Computed values

## AlFeSc [Amm2]
r²SCAN results
mass per unit volume: 4.36 g/cm³
signed distance to the hull of all other phases (positive above): 1 meV per atom
energy of cohesion: 4.46 eV/atom
electronic density of states at the Fermi level N(E_F): 0.40 per eV per atom

## LiSi₂N₃ [Cmc2₁]
r²SCAN results
mass per unit volume: 3.00 g/cm³
signed distance to the hull of all other phases (positive above): -108 meV per atom
energy of cohesion: 5.54 eV/atom

## LiLa2MoO6 [P21/c]
r2SCAN+U results
mass per unit volume: 6.27 g/cm³
signed distance to the hull of all other phases (positive above): -1 meV per atom

## AlMgON [Pca2₁]
r²SCAN results
mass per unit volume: 3.04 g/cm³
signed distance to the hull of all other phases (positive above): 85 meV per atom
energy of cohesion: 5.45 eV/atom

## MgZn2Te3 [Imm2]
r²SCAN results
mass per unit volume: 4.92 g/cm³
signed distance to the hull of all other phases (positive above): 14 meV per atom
energy of cohesion: 2.63 eV/atom

## Rh₄MgY₃ [R3̄m]
r²SCAN results
mass per unit volume: 7.80 g/cm³
signed distance to the hull of all other phases (positive above): -1 meV per atom
energy of cohesion: 5.28 eV/atom
electronic density of states at the Fermi level N(E_F): 0.34 per eV per atom

## Rh₃SmC [Pm3̄m]
r²SCAN results
mass per unit volume: 10.70 g/cm³
signed distance to the hull of all other phases (positive above): 1 meV per atom
electronic density of states at the Fermi level N(E_F): 0.12 per eV per atom

## Sr₄N₂Cl₅ [Immm]
vdW-DF3-opt2 results
mass per unit volume: 3.47 g/cm³
signed distance to the hull of all other phases (positive above): 35 meV per atom